We ran SevenNet-l3i5 (machine-learned potential) on CdSbSnBr [Pmmn] (-0.75% uniaxial strain along [010]) and found that its energy difference ΔE with respect to the unstrained lattice is 0.121 meV atom⁻¹ and its axial stress under uniaxial loading (tensile positive) is -0.176 GPa. We ran PET-OMat-S (machine-learned potential) on the Cu-Al compound Cu4Al3 [C2/m, #12] ((001) in-plane biaxial strain of -1%) and found that its energy difference ΔE with respect to the unstrained lattice is 1.005 meV atom⁻¹ and its average of the two in-plane principal stresses (tension taken as positive) is -1.227 GPa. We ran MACE-MPA-0 (machine-learned potential) on Zr2GeSiO8 [I-4, #82] ([001] axis strained by -3.6%, remaining dimensions unchanged) and found that its energy difference ΔE with respect to the unstrained lattice is 14.05 meV atom⁻¹ and its axial stress under uniaxial loading (tensile positive) is -12.37 GPa. We ran PET-OMAD-S (machine-learned potential) on HfTiMo2CN3 [P3m1, #156] ([1-100] axis strained by +3.6%, remaining dimensions unchanged) and found that its energy difference ΔE with respect to the unstrained lattice is 18.42 meV atom⁻¹ and its axial stress under uniaxial loading (tensile positive) is 15.47 GPa. When V2SiN2S2 [P-6m2, #187] ((0001) in-plane biaxial strain of -0.8%) is calculated with PBEsol, the energy difference ΔE with respect to the unstrained lattice is 2.450 meV atom⁻¹ and the average of the two in-plane principal stresses (tension taken as positive) is -4.357 GPa. When CsLaS2 [R-3m] (+4.5% shear strain between [0001] and [1-100]) is calculated with PBE, the energy difference ΔE with respect to the unstrained lattice is 4.074 meV atom⁻¹ and the τ is 0.901 GPa. We ran GFN1-xTB (tight binding) on Mo2SSe3 [P3m1, #156] ((0001) in-plane biaxial strain of +1%) (remark: doubtful: it relaxed to a cell whose proportions differ from the given one's by over 8%) and found that its energy difference ΔE with respect to the unstrained lattice is 1.817 meV atom⁻¹ and its average of the two in-plane principal stresses (tension taken as positive) is 1.508 GPa. We ran PBEsol on the rubidium gold selenide RbAuSe [Cmcm, #63] ((001) in-plane biaxial strain of +3%) and found that its energy difference ΔE with respect to the unstrained lattice is 4.246 meV atom⁻¹ and its average of the two in-plane principal stresses (tension taken as positive) is 0.683 GPa. When GaSb-I ((110) in-plane biaxial strain of -0.75%) is calculated with PET-OMat-S+D3(BJ) (machine-learned potential), the energy difference ΔE with respect to the unstrained lattice is 1.120 meV atom⁻¹ and the average of the two in-plane principal stresses (tension taken as positive) is -0.834 GPa. We ran r2SCAN on In2O3 [P3121] (+0.5% biaxial strain in the (11-20) plane) and found that its energy difference ΔE with respect to the unstrained lattice is 0.389 meV atom⁻¹ and its average of the two in-plane principal stresses (tension taken as positive) is 1.290 GPa. We ran LDA on hcp Cu (under biaxial strain of +2% in the (0001) plane, other dimensions fixed) (remark: doubtful) and found that its energy difference ΔE with respect to the unstrained lattice is 10.82 meV atom⁻¹. We ran bond-order (force field) on hexagonal ZnTe [P63mc, #186] (ε_[0001] = -1%, uniaxial) and found that its energy difference ΔE with respect to the unstrained lattice is 0.655 meV atom⁻¹ and its axial stress under uniaxial loading (tensile positive) is -0.754 GPa.